BaGa2 (P4/nmm) by GGA-PBEsol => lowest ω_opt(Γ) (< 0 if imaginary) 74.60 cm-1
Cd2Hg2SeTe3 (Cm) by GGA-PBE => lowest ω_opt(Γ) (< 0 if imaginary) 19.75 cm-1
Zn2PBr (R3m), +1% biaxial strain in the (0001) plane by PET-MAD-S 1.6+D3(BJ) (machine-learned potential) => lowest ω_opt(Γ) (< 0 if imaginary) 57.13 cm-1
NbWMo2 (Pm) by PET-OMAD-S (machine-learned potential) => lowest ω_opt(Γ) (< 0 if imaginary) 142.3 cm-1
GeSO3 (P2_1/m) by LDA (remark: doubtful: it relaxed to a cell whose proportions differ from the given one's by over 8%) => lowest ω_opt(Γ) (< 0 if imaginary) 86.16 cm-1
chalcopyrite copper indium diselenide, at 2 GPa by SevenNet-l3i5 (machine-learned potential) => lowest ω_opt(Γ) (< 0 if imaginary) 49.05 cm-1
FeZn3C4 (Immm) by SevenNet-0 (machine-learned potential) (remark: doubtful: it relaxed to a cell whose proportions differ from the given one's by over 8%) => lowest ω_opt(Γ) (< 0 if imaginary) -152.1 cm-1
Ag3Cu2In (P-6m2) by PET-OMat-S (machine-learned potential) => lowest ω_opt(Γ) (< 0 if imaginary) 43.05 cm-1